First-principles data

Compound & System & Functional & Remark & Result \\
\hline
diffusive transport of chlorine along the Σ5[001](310) symmetric tilt GB in molybdenum (bcc) & - & RPBE & the same calculation in r2SCAN missed its lab check & Q ∥ [001] (incl. any defect formation) 1.07 eV; Q ∥ [1-30] (incl. any defect formation) 1.07 eV; minimum activation energy over directions, referenced to bulk diffusion -1.92 eV; difference between grain-boundary and bulk activation energies plus segregation energy (lowest-barrier direction) -3.47 eV \\
Ag self-diffusion in bulk fcc Ag & - & r²SCAN & this method missed its lab check & Q = E_f + Em (E_f = 0 if no defect must form) 1.45 eV \\
F diffusion along the Σ5 (210)[001] symmetric tilt grain boundary in fcc Al & - & RPBE & the same calculation in r2SCAN missed its lab check & Q ∥ [001] (incl. any defect formation) 0.31 eV; Q ∥ [1-20] (incl. any defect formation) 0.48 eV; minimum activation energy over directions, referenced to bulk diffusion -0.40 eV; difference between grain-boundary and bulk activation energies plus segregation energy (lowest-barrier direction) -1.03 eV \\
Cu self-diffusion along the coincidence interface of Cu(001) with TiN(001) & matched at 13:9 surface cells, rotated by 33.7°, TiN strained by 1.5% and 1.5% & r²SCAN & this method missed its lab check; an idealized interface & Q ∥ [110] (incl. any defect formation) 0.72 eV; Q ∥ [-110] (incl. any defect formation) 0.72 eV; minimum activation energy over directions, referenced to bulk diffusion -1.24 eV \\
diffusive transport of carbon along the Σ5[001](210) symmetric tilt GB in niobium (bcc) & - & GGA-PBEsol & the same calculation in r2SCAN missed its lab check & Q ∥ [001] (incl. any defect formation) 1.54 eV; Q ∥ [1-20] (incl. any defect formation) 2.17 eV; minimum activation energy over directions, referenced to bulk diffusion 0.10 eV; difference between grain-boundary and bulk activation energies plus segregation energy (lowest-barrier direction) -0.84 eV \\
W self-diffusion along the Σ3 (110) twist grain boundary in bcc W & - & r²SCAN & this method missed its lab check & Q ∥ [1-12] (incl. any defect formation) 4.74 eV; Q ∥ [1-1-1] (incl. any defect formation) 4.48 eV; minimum activation energy over directions, referenced to bulk diffusion -1.01 eV \\
Fe grain-boundary diffusion in fcc Cu along the Σ5 (310)[001] symmetric tilt boundary & - & GGA-PBEsol & the same calculation in r2SCAN missed its lab check & Q ∥ [001] (incl. any defect formation) 0.84 eV; Q ∥ [1-30] (incl. any defect formation) 1.21 eV; minimum activation energy over directions, referenced to bulk diffusion -1.33 eV; difference between grain-boundary and bulk activation energies plus segregation energy (lowest-barrier direction) -1.44 eV \\
H diffusion along the fcc Rh Σ3[1-10](112) STGB & - & GGA-PBEsol & the same calculation in r2SCAN missed its lab check & Q ∥ [1-10] (incl. any defect formation) 0.03 eV; Q ∥ [11-1] (incl. any defect formation) 0.74 eV; minimum activation energy over directions, referenced to bulk diffusion -0.46 eV; difference between grain-boundary and bulk activation energies plus segregation energy (lowest-barrier direction) -0.71 eV \\
Rh self-diffusion along the coherent interface of Rh(111) with Ru(0001) & commensurate 1:1 supercell, rotated 0°, with Ru strained -0.6%/-0.6% & RPBE & the same calculation in r2SCAN missed its lab check; an idealized interface & Q ∥ [-101] (incl. any defect formation) 3.38 eV; Q ∥ [1-21] (incl. any defect formation) 3.38 eV; minimum activation energy over directions, referenced to bulk diffusion -0.06 eV \\
grain boundary self-diffusion along the (11-23)[1-100] symmetric tilt boundary in hcp Ru & - & GGA-PBEsol & the same calculation in r2SCAN missed its lab check & Q ∥ [1-100] (incl. any defect formation) 2.55 eV; Q ∥ [11-2-2] (incl. any defect formation) 2.55 eV; minimum activation energy over directions, referenced to bulk diffusion -3.01 eV \\
Rh self-diffusion along the coincidence interface of Rh(111) with two sheets of graphene & lattice-matched at 13:16 surface cells with a 13.9° twist, mismatch strain of -1.6% and -1.6% taken up by graphene & r²SCAN+rVV10 & the same calculation in r2SCAN missed its lab check; an idealized interface & Q ∥ [-101] (incl. any defect formation) 2.04 eV; Q ∥ [1-21] (incl. any defect formation) 2.04 eV; minimum activation energy over directions, referenced to bulk diffusion -1.89 eV \\
Mo self-diffusion along the coincidence interface of Mo(110) with TiN(001) & lattices matched 12:10 by surface cells, in-plane rotation 26.2°, TiN lattice strained to fit by -1.9% and -4.1% & GGA-PBEsol & the same calculation in r2SCAN missed its lab check; an idealized interface & Q ∥ [-111] (incl. any defect formation) 2.20 eV; Q ∥ [1-12] (incl. any defect formation) 2.20 eV; minimum activation energy over directions, referenced to bulk diffusion -2.03 eV \\
Rh self-diffusion along the coincidence interface of Rh(111) with Ta-terminated WC-type TaN(0001) & lattices matched 16:13 by surface cells, in-plane rotation 13.9°, TaN lattice strained to fit by 1.5% and 1.5% & GGA-PBEsol & the same calculation in r2SCAN missed its lab check; an idealized interface & Q ∥ [-101] (incl. any defect formation) 2.99 eV; Q ∥ [1-21] (incl. any defect formation) 2.99 eV; minimum activation energy over directions, referenced to bulk diffusion -1.09 eV \\
Pd diffusion along the Σ7(321)[-111] STGB in fcc Au & - & r²SCAN & this method missed its lab check; may depend on the cell's width & Q ∥ [1-45] (incl. any defect formation) 1.01 eV; minimum activation energy over directions, referenced to bulk diffusion -0.44 eV; difference between grain-boundary and bulk activation energies plus segregation energy (lowest-barrier direction) -0.40 eV \\
diffusion of N along the coincidence interface between Rh(111) and Ti-terminated TiN(111) & lattices matched 16:13 by surface cells, in-plane rotation 13.9°, TiN lattice strained to fit by -0.4% and -0.4% & GGA-PBEsol & the same calculation in r2SCAN missed its lab check; an idealized interface & Q ∥ [-101] (incl. any defect formation) 2.11 eV; Q ∥ [1-21] (incl. any defect formation) 2.11 eV; minimum activation energy over directions, referenced to bulk diffusion 0.71 eV; difference between grain-boundary and bulk activation energies plus segregation energy (lowest-barrier direction) -1.32 eV \\